First-principles data

compound & functional & remark & log10 of the forward rate coefficient in s⁻¹ at 200 °C & log10 of the forward rate coefficient in s⁻¹ at 300 °C & log10 of the forward rate coefficient in s⁻¹ at 400 °C & common logarithm of the rate constant of the back reaction in s⁻¹ per site, at 300 °C and unit coverages \\
\hline
CH₂NC* → CHNC* + H* on Al/Ru-terminated RuAl(110) & harmonic transition-state theory on optB88-vdW//rev-vdW-DF2 & the same calculation in rev-vdW-DF2 missed its lab check on barriers; the barrier may be far too high, as the path may not begin at the reactant's lowest pose & 7.1 & 8.0 & 8.6 & 7.2 \\